Calculated properties

Formula  Symmetry  Case  Theory  Remark  Result
carbon (C)  #227  Pt_C center, charge +2, no free-carrier scattering, 1e20 defects/cm³  HSE06 (partly with r2SCAN force constants) + T-matrix and Boltzmann transport  the same calculation in r2SCAN missed its lab check on dopants that give free carriers; from a small supercell, whose images affect the defect strongly  average phonon-defect relaxation rate 1/τ at 4 THz, force-constant change only 0.16 ns⁻¹; average phonon-defect relaxation rate 1/τ at 6 THz, force-constant change only 0.89 ns⁻¹; average phonon-defect relaxation rate 1/τ at 8 THz, force-constant change only 3.3 ns⁻¹; average phonon-defect relaxation rate 1/τ at 12 THz, force-constant change only 46 ns⁻¹; average phonon-defect relaxation rate 1/τ at 16 THz, force-constant change only 150 ns⁻¹; average phonon-defect relaxation rate 1/τ at 24 THz, force-constant change only 100 ns⁻¹
zincblende gallium arsenide  #216  P_Ga center, charge +1, 1 unpaired electron, no free-carrier scattering, 1e20 defects/cm³  r2SCAN + T-matrix and Boltzmann transport  this method missed its lab check on dopants that give free carriers; the defect's scattering is probably a little low; leaves out scattering by the defect's spin or reorientation  average phonon-defect relaxation rate 1/τ at 0.5 THz, force-constant change only 0.52 ns⁻¹; average phonon-defect relaxation rate 1/τ at 1 THz, force-constant change only 18 ns⁻¹; average phonon-defect relaxation rate 1/τ at 1.5 THz, force-constant change only 180 ns⁻¹; average phonon-defect relaxation rate 1/τ at 2 THz, force-constant change only 91 ns⁻¹; average phonon-defect relaxation rate 1/τ at 3 THz, force-constant change only 34 ns⁻¹; average phonon-defect relaxation rate 1/τ at 4 THz, force-constant change only 41 ns⁻¹
wurtzite beryllium oxide  #186  N_O center, neutral, 1 unpaired electron, 1e20 defects/cm³  HSE06 (partly with r2SCAN force constants) + T-matrix and Boltzmann transport  the same calculation in r2SCAN missed its lab check; leaves out scattering by the defect's spin or reorientation  average phonon-defect relaxation rate 1/τ at 3 THz, force-constant change only 3.3 ns⁻¹; average phonon-defect relaxation rate 1/τ at 4 THz, force-constant change only 13 ns⁻¹; average phonon-defect relaxation rate 1/τ at 6 THz, force-constant change only 91 ns⁻¹; average phonon-defect relaxation rate 1/τ at 8 THz, force-constant change only 140 ns⁻¹; average phonon-defect relaxation rate 1/τ at 12 THz, force-constant change only 69 ns⁻¹; average phonon-defect relaxation rate 1/τ at 16 THz, force-constant change only 58 ns⁻¹
ZnInGaO4  R3m  B on Ga's site, ordered model, neutral, 1e20 defects/cm³  PBEsol (partly with r2SCAN force constants) + T-matrix and Boltzmann transport  the same calculation in r2SCAN missed its lab check; the real, disordered material conducts heat much less well  average phonon-defect relaxation rate 1/τ at 0.5 THz, force-constant change only 0.022 ns⁻¹; average phonon-defect relaxation rate 1/τ at 1 THz, force-constant change only 0.28 ns⁻¹; average phonon-defect relaxation rate 1/τ at 1.5 THz, force-constant change only 1.7 ns⁻¹; average phonon-defect relaxation rate 1/τ at 2 THz, force-constant change only 13 ns⁻¹; average phonon-defect relaxation rate 1/τ at 3 THz, force-constant change only 58 ns⁻¹; average phonon-defect relaxation rate 1/τ at 4 THz, force-constant change only 77 ns⁻¹
wurtzite aluminum nitride  -  Mn_Al center, charge -1, 5 unpaired electrons, no free-carrier scattering, 1e20 defects/cm³  r2SCAN + T-matrix and Boltzmann transport  this method missed its lab check on dopants that give free carriers; the defect's scattering is probably a little low; leaves out scattering by the defect's spin or reorientation  average phonon-defect relaxation rate 1/τ at 2 THz, force-constant change only 0.17 ns⁻¹; average phonon-defect relaxation rate 1/τ at 3 THz, force-constant change only 0.91 ns⁻¹; average phonon-defect relaxation rate 1/τ at 4 THz, force-constant change only 3.5 ns⁻¹; average phonon-defect relaxation rate 1/τ at 6 THz, force-constant change only 70 ns⁻¹; average phonon-defect relaxation rate 1/τ at 8 THz, force-constant change only 80 ns⁻¹; average phonon-defect relaxation rate 1/τ at 12 THz, force-constant change only 67 ns⁻¹
beta-gallium oxide  -  Al_Ga center, tetrahedral Ga site, neutral, 1e20 defects/cm³  PBEsol (partly with r2SCAN force constants) + T-matrix and Boltzmann transport  the same calculation in r2SCAN missed its lab check  average phonon-defect relaxation rate 1/τ at 1.5 THz, force-constant change only 0.047 ns⁻¹; average phonon-defect relaxation rate 1/τ at 2 THz, force-constant change only 0.21 ns⁻¹; average phonon-defect relaxation rate 1/τ at 3 THz, force-constant change only 1.3 ns⁻¹; average phonon-defect relaxation rate 1/τ at 4 THz, force-constant change only 7.4 ns⁻¹; average phonon-defect relaxation rate 1/τ at 6 THz, force-constant change only 21 ns⁻¹
hexagonal gallium nitride  -  O_i center, charge +1, 1 unpaired electron, no free-carrier scattering, 1e20 defects/cm³  HSE06 (partly with r2SCAN force constants) + T-matrix and Boltzmann transport  the same calculation in r2SCAN missed its lab check on dopants that give free carriers; the defect's scattering is probably a little low; leaves out scattering by the defect's spin or reorientation; from a small supercell, whose images affect the defect strongly  average phonon-defect relaxation rate 1/τ at 1 THz, force-constant change only 0.042 ns⁻¹; average phonon-defect relaxation rate 1/τ at 1.5 THz, force-constant change only 0.25 ns⁻¹; average phonon-defect relaxation rate 1/τ at 2 THz, force-constant change only 0.96 ns⁻¹; average phonon-defect relaxation rate 1/τ at 3 THz, force-constant change only 9.9 ns⁻¹; average phonon-defect relaxation rate 1/τ at 4 THz, force-constant change only 56 ns⁻¹; average phonon-defect relaxation rate 1/τ at 6 THz, force-constant change only 40 ns⁻¹
4H-SiC  P63mc  Ca on Si's site, 4H polytype, quasi-cubic (k) Si site, charge +1, 3 unpaired electrons, no free-carrier scattering, 1e20 defects/cm³  r2SCAN + T-matrix and Boltzmann transport  this method missed its lab check on dopants that give free carriers; the defect's scattering is probably a little low; leaves out scattering by the defect's spin or reorientation  average phonon-defect relaxation rate 1/τ at 2 THz, force-constant change only 1.3 ns⁻¹; average phonon-defect relaxation rate 1/τ at 3 THz, force-constant change only 11 ns⁻¹; average phonon-defect relaxation rate 1/τ at 4 THz, force-constant change only 130 ns⁻¹; average phonon-defect relaxation rate 1/τ at 6 THz, force-constant change only 170 ns⁻¹; average phonon-defect relaxation rate 1/τ at 8 THz, force-constant change only 100 ns⁻¹; average phonon-defect relaxation rate 1/τ at 12 THz, force-constant change only 97 ns⁻¹
rutile germanium dioxide  -  Y_Ge center, charge -1, no free-carrier scattering, 1e20 defects/cm³  HSE06 (partly with r2SCAN force constants) + T-matrix and Boltzmann transport  the same calculation in r2SCAN missed its lab check on dopants that give free carriers; the defect's scattering is probably a little low  average phonon-defect relaxation rate 1/τ at 1.5 THz, force-constant change only 3.8 ns⁻¹; average phonon-defect relaxation rate 1/τ at 2 THz, force-constant change only 28 ns⁻¹; average phonon-defect relaxation rate 1/τ at 3 THz, force-constant change only 12 ns⁻¹; average phonon-defect relaxation rate 1/τ at 4 THz, force-constant change only 76 ns⁻¹; average phonon-defect relaxation rate 1/τ at 6 THz, force-constant change only 100 ns⁻¹; average phonon-defect relaxation rate 1/τ at 8 THz, force-constant change only 130 ns⁻¹
zinc-blende BP  F-43m  Cr on B's site, neutral, 3 unpaired electrons, 1e20 defects/cm³  HSE06 (partly with r2SCAN force constants) + T-matrix and Boltzmann transport  the same calculation in r2SCAN missed its lab check; leaves out scattering by the defect's spin or reorientation; rough, as its electronic state depends on the k-points; rough, as an atom is too loosely held to be harmonic  average phonon-defect relaxation rate 1/τ at 1.5 THz, force-constant change only 670 ns⁻¹; average phonon-defect relaxation rate 1/τ at 2 THz, force-constant change only 90 ns⁻¹; average phonon-defect relaxation rate 1/τ at 3 THz, force-constant change only 43 ns⁻¹; average phonon-defect relaxation rate 1/τ at 4 THz, force-constant change only 38 ns⁻¹; average phonon-defect relaxation rate 1/τ at 6 THz, force-constant change only 170 ns⁻¹; average phonon-defect relaxation rate 1/τ at 8 THz, force-constant change only 170 ns⁻¹
rocksalt magnesium oxide  -  C_O center, neutral, 2 unpaired electrons, 1e20 defects/cm³  HSE06 (partly with r2SCAN force constants) + T-matrix and Boltzmann transport  the same calculation in r2SCAN missed its lab check; leaves out scattering by the defect's spin or reorientation; the change in the bonds probably reaches beyond the atoms calculated  average phonon-defect relaxation rate 1/τ at 2 THz, force-constant change only 0.40 ns⁻¹; average phonon-defect relaxation rate 1/τ at 3 THz, force-constant change only 2.2 ns⁻¹; average phonon-defect relaxation rate 1/τ at 4 THz, force-constant change only 7.7 ns⁻¹; average phonon-defect relaxation rate 1/τ at 6 THz, force-constant change only 43 ns⁻¹; average phonon-defect relaxation rate 1/τ at 8 THz, force-constant change only 92 ns⁻¹; average phonon-defect relaxation rate 1/τ at 12 THz, force-constant change only 120 ns⁻¹
c-indium oxide  -  Al_i center, charge +3, no free-carrier scattering, 1e20 defects/cm³  r2SCAN + T-matrix and Boltzmann transport  this method missed its lab check on dopants that give free carriers; the defect's scattering is probably a little low  average phonon-defect relaxation rate 1/τ at 0.5 THz, force-constant change only 0.22 ns⁻¹; average phonon-defect relaxation rate 1/τ at 1 THz, force-constant change only 4.7 ns⁻¹; average phonon-defect relaxation rate 1/τ at 1.5 THz, force-constant change only 43 ns⁻¹; average phonon-defect relaxation rate 1/τ at 2 THz, force-constant change only 100 ns⁻¹; average phonon-defect relaxation rate 1/τ at 3 THz, force-constant change only 150 ns⁻¹; average phonon-defect relaxation rate 1/τ at 4 THz, force-constant change only 150 ns⁻¹